| Compound | Space group | Case | Theory | Surface energy [J m-2] |
|---|---|---|---|---|
| ordered PbS0.4Se0.6(100) surface | I4/mmm, No. 139 | 4.3 Å slab | MACE-MPA-0 (machine-learned potential) | 0.2 |